Compound & Case & Functional & Remark & In-O bond length (min) [angstrom] & Maximum In–O bond length [angstrom] & Surface–adsorbate In–Cl bond length [angstrom] \\
\hline
clean bixbyite In$_{2}$O$_{3}$(111) surface & surface In atom (bonded to 5 O, and to Cl of the adsorbate; 0.8 Å below the adsorbate-free surface's top heavy atom; one of 2 alike) beside reacted SiCl4 (split into Cl3Si (on O) and Cl (on In)), surface coverage 0.56 nm⁻² & r²SCAN+rVV10 & other products may be lower & 2.13 & 2.32 & 2.70 \\